Q: What does r2SCAN-D4//ωB97X-D3(BJ) give for the reactant complex of the gas-phase reaction Zr(N(CH3)2)4 + cyclo[NHSiH2NHSiH2] → Zr(cyclo[NSiH2NHSiH2])(N(CH3)2)3 + HN(CH3)2 (singlet; second reactant: a molecular model of a silazane ring of two Si; surface modeled: silicon nitride) (remark: not checked against measurements; a structure keeps a stray imaginary mode)?
A: The H − H(separated reactants) at 298 K is -68.8 kJ mol⁻¹.

Task: estimate the PBE0-D3(BJ)//ωB97X-D3(BJ) result for gaseous PtF6 (name: platinum hexafluoride) (remark: the singlet is spin-contaminated, so the true gap is probably about twice this).
Answer: E(singlet) − E(triplet) 0.17 eV

Q: What does DFT (r2SCAN) give for O-doped wurtzite AlN with O on 6.25% of anion sites and charge-compensating vacancies on 2.08% of cation sites (variable-cell relaxation to zero stress, Al47N45O3 supercell) (remark: the same calculation in r2SCAN+rVV10 missed its lab check)?
A: The electromechanical coupling factor kt² is 6.4 %.

Task: estimate the hybrid DFT (HSE06) result for the Ir_Ta defect in B-ditantalum pentoxide (C2/c).
Answer: emission linewidth at room temperature for electron capture by the 0 charge state 0.70 eV

Q: What does LAK on r2SCAN geometries give for an In atom (bonded to 5 O at 2.07 to 2.22 Å) in amorphous multicomponent oxide with In, Ga and Zn cations in a mole ratio of 1:2:1 (melt-quench model no. 1, without defects) (remark: such values missed their lab check, which had only other elements; a learned potential made the glass)?
A: The C_Q(¹¹⁵In) is 154 MHz.

Q: What does DFT (PBEsol) give for the band of the Si-N stretch of NH2 bonded to Si (mixed with the bend of CH bonded to two C and Hf; motion of the slab's own bonds; one mode per cell) at the reacting site after the step N-H* + Hf(MeCp)2Me(OMe) → N-Hf(MeCp)2(OMe)* + CH4 on β-Si3N4(0001) with NH2 and NH coverages of 6.0 and 6.0 nm⁻² (cell covering 1.5 square nanometres) (remark: such values missed their lab check in r2SCAN+rVV10; the product may have lower forms)?
A: The band position (harmonic approximation) is 824 1/cm.

Task: estimate the DFT (r2SCAN) result for a freestanding 1.15-nm-thick (111)-oriented thin film of cubic aluminium (Fm-3m) (thickness: 5 atomic layers, top-side adsorbate: ordered O at 7.3 atoms/nm², temperature: 300 K, transport direction: [10-1]) (remark: not checked against measurements).
Answer: ballistic conductance per unit width for a Fermi level shift of -0.2 eV 12.1 G₀/nm, ballistic conductance per unit width for a Fermi level shift of -0.1 eV 12.8 G₀/nm, ballistic conductance per unit width for a Fermi level shift of +0.1 eV 13.1 G₀/nm and ballistic conductance per unit width for a Fermi level shift of +0.2 eV 13.5 G₀/nm

Q: What does ωB97M-V//ωB97X-D3(BJ) give for the gas-phase EI fragmentation CH2Cl + e⁻ → [CH2]⁺ + Cl + 2e⁻ (remark: not checked against measurements)?
A: The thermochemical onset at 0 K is 14.38 eV.

Q: What does DFT (r2SCAN) give for an O atom (bonded to 2 Ga and 1 Zn; 2.84 Å from the defect) at an O vacancy (charge +2; the missing O was bonded to 3 Ga and 1 Zn; nearest metals Ga at 1.9 Å, Zn at 2.4 Å, Ga at 2.4 Å, Ga at 2.5 Å and Ga at 3.2 Å) in gallium zinc oxide (amorphous, 5 Ga per 1 Zn) (remark: not checked against measurements; a learned potential made the glass; without the cell's charged background, about 0.2 eV higher per unit of positive charge; with the core hole its sign may differ)?
A: The O 1s BE shift (initial state only) vs. mean O BE of the defect-free film is -0.03 eV and the O 1s binding energy shift in the initial-state approximation, relative to the same atom without the defect is 0.16 eV.

Task: estimate the HSE06 (partly with r2SCAN force constants) + T-matrix and Boltzmann transport result for the Au_Zn defect in zinc monoxide (charge state -1, off-center Au, free-carrier scattering neglected, defect concentration 1×10²⁰ cm⁻³, directionally averaged) (remark: the same calculation in r2SCAN missed its lab check on dopants that give free carriers; the defect's scattering is probably a little low).
Answer: κL at 200 K 35.6 W/(m·K), κL at 400 K 20.2 W/(m·K) and κL at 600 K 14.0 W/(m·K)

Q: What does ωB97M-V//ωB97X-D3(BJ) give for the gas-phase dissociative electron attachment e⁻ + TaCl4(NHMe) → TaCl4⁻ + NHMe (remark: not checked against measurements; a ground state's spin is unsure)?
A: The thermochemical onset at 0 K is 1.44 eV.

Q: What does r2SCAN ΔSCF on r2SCAN+rVV10 geometries give for an N atom (in C10H31N5Ta, which has no bond to the surface; bonded to 2 C and Ta; N-C 1.45 Å, N-Ta 1.99 Å; one of 3 alike) of reacted Ta(NMe2)5 (turned into C10H31N5Ta (with H from the slab, with no bond to the surface)) on Ru(0001) slab with H adatoms in threefold fcc sites at full monolayer coverage (θ = 0.99 nm⁻²) (remark: not checked against measurements; other products may be lower)?
A: The initial-state part of the N 1s shift (relative to N bonded to 2 C and Ta in gaseous Ta(NMe2)5, the mean over its unlike such atoms, after adding the adsorbate-free surface's work function) is 3.29 eV.